Computed values

compound & symmetry & system & functional & remark & result \\
\hline
ScCoNiGe2 & I-4m2 & neutral Sc-on-Ge antisite, 25-atom cell, from the pure elements & PET-OMat-S (machine-learned potential) & - & E$_{form}$ 1.54 eV \\
BaMgBiH & P4/nmm & (1 0 0) slab, 4.7 Å thick & HSE & - & distance between the top and bottom atomic planes of the slab 2.253 Å; shortest nearest-neighbor distance 2.505 Å \\
Nb$_5$Mo$_4$Al & P4/mmm & (1 1 0) slab, 4.6 Å thick & GGA-PBEsol & - & mean density of states in a window of roughly ±0.2 eV centred on E$_F$ 1.127 states/eV per atom \\
CaIn$_2$Bi$_2$ & P6$_3$/mmc & tantalum atom occupying a calcium lattice site, 1 out of 6 & r²SCAN & doubtful: it includes the strain energy of another functional's geometry & ΔE$_{sub}$ 5.52 eV \\
TiMo$_{11}$ & Cmmm & - & HSE & - & mean density of states in a window of roughly ±0.4 eV centred on E$_F$ 0.428 states/eV per atom \\
Mg$_2$PbF$_6$ & P$\bar{3}$1m & (10$\bar{1}$1) slab, 10.3 Å thick & r²SCAN & - & electron affinity χ 2.33 eV \\
Cd$_2$HgZnS$_4$ & P1 & neutral mercury vacancy, 32-atom simulation cell & AM05 & doubtful: the moment doesn't fit the electron count, so bands are partly filled on this k-mesh & theoretical width of the largest electronic gap close to E$_F$ 1.186 eV; theoretical energy gap between occupied and unoccupied states 0.000 eV \\
V$_4$Mo$_3$Co & P4/mmm & hafnium atom occupying a molybdenum lattice site (8-fold site), 1 out of 12 & PET-OMat-S (machine-learned potential) & - & ΔE$_{sub}$ 0.84 eV \\